First-principles data

Pd | DFT-r2SCAN | unit-cell edge length a 3.912 Å | ρ_calc 11.81 g/cm3 | average nearest-neighbor distance 2.766 Å | shortest Pd–neighbor distance in the first coordination shell 2.766 Å | maximum distance from Pd to its first-shell neighbors 2.766 Å [experimental value: a = 3.891 Å, density 12.02 g/cm³ (at STP)]